First-principles data

At the r²SCAN level, tetragonal (P42/nmc) ZrO2 with Al on 6.25% of the cation sites and compensating vacancies on 1.56% of the O sites, with the dopants filling adjacent cation planes in turn, normal to the polar phase's c axis (stress-free, Zr30Al2O63 cell) (remark: not checked against measurements) shows a shortest edge of the pseudocubic cell of 5.076 Å, a middle edge of the pseudocubic cell of 5.078 Å and a longest edge of the pseudocubic cell of 5.210 Å.
According to LC-ωPBE-D3(BJ)/SMD//B3LYP-D4, the Si-Cl cleavage reaction between the OH⁻ anion and halogen-etched silicon in aqueous media (cluster model: Si(SiH3)3-Cl) (4 extra explicit H2O, [etchant] = 1 M, direct, adduct-free alternative to the lowest pathway found) (remark: this method missed its lab check; rough, as a constrained structure stands in for a saddle) has a Gibbs energy barrier at 25 °C (largest rise from the reactants or any minimum reached first) of 35.5 kJ/mol.